crystal & symmetry & case & method & remark & density of electronic states g(E) within roughly 0.4 eV on either side of the Fermi level [states/eV per atom] \\
\hline
InGaAl2Se6 & R3 & neutral Ga-on-Al antisite (site 2 of 2), 40-atom cell & PBE & doubtful & 0.026 \\